Calculated properties

| compound | space group | system | functional | remark | defect formation energy with EF halfway between the VBM and CBM [eV] | equilibrium charge state for a mid-gap Fermi level [e] | formation energy (charge +2, Fermi level at VBM) [eV] | formation energy (charge +1, Fermi level at VBM) [eV] | formation energy (charge -1, Fermi level at VBM) [eV] |
|---|---|---|---|---|---|---|---|---|---|
| alpha-quartz SiO2 | P3221 | interstitial Ag, with the pure elements as reservoirs | HSE06 | a lower state may be missing; not checked against measurements | 2.76 | 1 | -1.40 | -1.15 | 11.00 |